{"compound": "pristine molybdenum (110) substrate", "system": "C atom (in C8H10O2Ru; bonded to 3 C and Ru; one of 2 alike) of reacted tricarbonyl(2,3-dimethylbutadiene)ruthenium (split into C8H10O2Ru (on Mo) and CO (on Mo)), adsorbate coverage of 0.89 per nm²", "method": "r²SCAN ΔSCF on r²SCAN+rVV10 geometries", "remark": "its lab check passed, but had no case like this; other products may be lower; a charge-transfer final state, so the main line may lie higher", "carbon 1s electron binding energy below the Fermi level after calibration against a single experimental peak [eV]": 284.74}
{"compound": "F–Si(100)(2×1) with one Si–F bond per dimer atom", "system": "C atom (in C5H13AlO; bonded to H, O and 2 C) of reacted AlMe2(OiPr) (turned into C5H13AlFO (with F from the slab, on Si)), adsorbate coverage of 0.85 per nm²", "method": "HSE06 ΔSCF on r²SCAN+rVV10 geometries", "remark": "its lab check passed, but had no case like this; other products may be lower; less sure, as electrons probably drifted into a level that the hole pulls down", "BE(C 1s) relative to E_vac of the surface prior to adsorption (single-line experimental calibration) [eV]": 292.96}
{"compound": "amorphous SiO2 surface with OH at an areal density of 4.1 nm⁻²", "system": "C atom (in C8H18MoN2; bonded to N and 3 C; C-N 1.45 Å, C-C 1.53 Å) of the adsorbed product of the step O-H* + O-Mo(NtBu)2(NMe2)* → (O)2Mo(NtBu)2* + HNMe2 (earlier: Mo(NtBu)2(NMe2)2 binds at O-H and loses NMe2 as HNMe2), adsorbate coverage of 0.69 per nm²", "method": "r²SCAN ΔSCF on r²SCAN+rVV10 geometries", "remark": "its lab check passed, but had no case like this; one small patch, and a learned potential made the glass; the surface is metastable, as it has a lower form; the product may have lower forms", "BE(C 1s) relative to E_vac of the surface prior to adsorption (single-line experimental calibration) [eV]": 291.19}
{"compound": "clean β-Si3N4(0001) surface", "system": "C atom (in C2H3O; bonded to O and C, and to N of the surface) of reacted acetic acid (split into C2H3O (on N and Si) and OH (on Si)), adsorbate coverage of 0.67 per nm²", "method": "r²SCAN ΔSCF on r²SCAN+rVV10 geometries", "remark": "its lab check passed, but had no case like this; the surface is metastable, as it has a lower form; other products may be lower; less sure, as electrons probably drifted into a level that the hole pulls down", "BE(C 1s) relative to E_vac of the surface prior to adsorption (single-line experimental calibration) [eV]": 293.94}